Q: What does r²SCAN+rVV10 give for MnPtO3 [#148]?
A: The formation energy from the elements is -1.21 eV atom⁻¹.